First-principles data

gaseous GaBr3(C2H4), name: tribromo(ethylene)gallium by ωB97X-D3(BJ) => central atom–ligand distance d(Ga–Br) 2.280 Å, central atom–ligand distance d(Ga–C) 2.586 Å, smallest Br–Ga–Br valence angle 117 °, widest Br–Ga–Br angle 118 °, smallest Br-Ga-C2H4 angle 96 degrees, largest Br-Ga-C2H4 angle 102 degrees